Computed values

Within HISS, the (100) BrCl5Cs2Ge surface in I4mm, No. 107 (7.3 Å thick layer) is found to have a calculated band gap of 4.06 eV.
Within DFT (r2SCAN), a neutral vacancy on the aluminum sublattice (site 3 of 4) in Al5Sr2Zn3 in P-4m2, No. 115 (vs. pure elements, 30 atoms/cell) is found to have a ΔE_f of 1.36 eV.
A substitutional platinum impurity at the rhodium site (site 2 of 2) in As2RhSi3 in P1, No. 1 (1 in every 6 substituted) was studied in DFT (PBEsol), where its substitutional energy equals 0.32 eV.
Within HISS, the (100) Cu2GeMgSe4 surface in I-42m, No. 121 (14.3 Å thick layer) is found to have an ionization potential of 6.92 eV.